First-principles data

vdW-DF3-opt1 run on 1T-Te2Ti in P-3m1, Ta_Ti, 1 of 9 replaced finished: substitution energy = 1.23 eV
PBE0@PBE run on Cs2F6Pt(110) surface in Fm-3m, thickness t = 9.5 Å finished: calculated smallest direct gap = 5.393 eV
DFT-HSE06 run on GaAl4P4As in Cm finished: calculated band gap = 2.19 eV
DFT (LDA) run on CdI2, V_I^0 in a sheet, supercell of 36 atoms, under iodine-rich conditions finished: defect formation energy = 3.36 eV
r2SCAN+D4 run on CaMgP in I4/mmm, V_P^0, 30-atom supercell, referenced to the pure elements finished: defect formation energy = 3.93 eV
DFT-PBEsol run on Hg5Mn2, (100) film, thickness of about 10 Å, with substitution of the outermost Hg by Au finished: density of states within about 0.2 eV of the Fermi level = 0.590 states/eV per atom, spin polarisation near the Fermi level = -33.93 %, largest spin moment on one atom = 3.932 μB
DFT (LDA) run on Bi2Po2S in R-3m, sheet, 1 monolayer finished: cleavage energy = 0.38 J/m2
optPBE-vdW run on AlGa2Pd2 in P-3m1 (remark: doubtful: it includes the strain energy of another functional's geometry) finished: energy of formation = -0.56 eV/atom
HSE12s+SOC run on ZrMo4, (100) film, about 7 Å thick ({210} on the underlying cubic axes), with Cr for the outermost Mo finished: calculated band gap = 0.00 eV
WC run on Fe6GaMn in P-6m2 (remark: doubtful) finished: density of states within about 0.4 eV of the Fermi level = 1.024 states/eV per atom, spin polarisation near the Fermi level = 1.10 %, largest spin moment on one atom = 2.447 μB
vdW-DF2 run on CeC2, (110) film, about 10 Å thick, with Ca for the outermost Ce finished: net moment = 0.09 μB/atom
DFT-r2SCAN run on AlCuPtZr(110) surface in F-43m, thickness t = 6.7 Å finished: calculated band gap = 0.00 eV
MACE-MPA-0 (machine-learned potential) run on As2Cd in I4122, Bi_Cd, 1 of 8 replaced finished: substitution energy = 0.57 eV
DFT-HSE06 run on V2MoCr in Fm-3m, (110) surface, 10.5 Å film finished: density of states within about 0.2 eV of the Fermi level = 0.772 states/eV per atom
DFT-r2SCAN run on B2NiRh3 in C2/m finished: lattice constant a = 11.96 Å, lattice constant b = 3.264 Å, lattice constant c = 7.525 Å, density = 9.550 g/cm³, mean distance to the nearest neighbour = 2.096 Å, β of the conventional cell = 112.9 °
r2SCAN+SOC run on HfZrTa2Ge2 in I4mm, W substituting for Ta, 1 in 10 (remark: doubtful: it includes the strain energy of another functional's geometry) finished: substitution energy = 0.36 eV
DFT-r2SCAN run on CdFRaSb in P4/nmm, As_Sb, 1 of 8 replaced finished: calculated widest gap near the Fermi level = 0.479 eV, calculated gap between filled and empty levels = 0.479 eV
DFT-PBEsol run on MgNiSc in P4/mmm, V_Sc^0, supercell of 24 atoms finished: density of states within about 0.4 eV of the Fermi level = 0.635 states/eV per atom
DFT-r2SCAN run on Hf3Ti5N8 in R-3m, Zr substituting for Hf (site 1 of 2), 11.1% Zr finished: density of states within about 0.4 eV of the Fermi level = 0.377 states/eV per atom
DFT-PBEsol run on Ge2Ru2Sc in I4/mmm, Ga_Ge, doped with 10% gallium finished: density of states within about 0.4 eV of the Fermi level = 0.624 states/eV per atom
DFT-HSE06 run on Fe3NiPt2(100) surface in C2/m, thickness t = 6.4 Å (remark: doubtful) finished: work function = 4.84 eV
HSE12s run on AuCuGa2O4 in P-6m2, Pt_Cu, 1 of 4 replaced (remark: doubtful) finished: calculated widest gap near the Fermi level = 0.421 eV
DFT-r2SCAN run on Ga5In2Sb7 in P1 finished: lattice constant a = 6.254 Å, lattice constant b = 7.659 Å, lattice constant c = 9.875 Å
DFT-HSE06 run on ordered AlP0.2Sb0.8(100) surface in I-4, thickness t = 4.7 Å (remark: doubtful: the gap is so narrow that the bands may be crossed or inverted) finished: calculated smallest direct gap = 0.485 eV
DFT-PBEsol run on Bi2Ge2O7 in C2/m, H_O (site 2 of 3), 1 of 21 replaced finished: calculated widest gap near the Fermi level = 1.854 eV, calculated gap between filled and empty levels = 0.000 eV
r2SCAN+D3(BJ)-ATM run on Ba2F2BrI in P4mm, S substituting for Br, 1 in 4 finished: substitution energy = 2.81 eV
r2SCAN+rVV10 run on CdMg2O4Zn(010) surface in Cm, thickness t = 8.3 Å finished: electron affinity = 3.74 eV
DFT-r2SCAN run on Cr in Pm-3n, Mg_Cr (12-fold site), doped with 3.12% magnesium finished: density of states within about 0.4 eV of the Fermi level = 0.806 states/eV per atom
DFT-r2SCAN run on As2BGa in P3m1, B_As^0 (site 2 of 6), supercell of 48 atoms finished: mean outward shift of the defect site's first shell of neighbours = -0.330 Å, largest shift of a host atom = 0.445 Å
DFT-PBEsol run on AgBO2(001) surface in C2/c, thickness t = 5.7 Å finished: electron affinity = 4.07 eV
vdW-DF3-opt1 run on CdHgSeTe in P3m1, Hg_Te^0 (next to 1 Cd and 3 Hg), 32-atom supercell, referenced to the pure elements (remark: doubtful: it includes the strain energy of another functional's geometry) finished: defect formation energy = 1.27 eV
r2SCAN+D3(BJ) run on AlGa3InSb5(010) surface in Cm, thickness t = 6.6 Å finished: electron affinity = 4.55 eV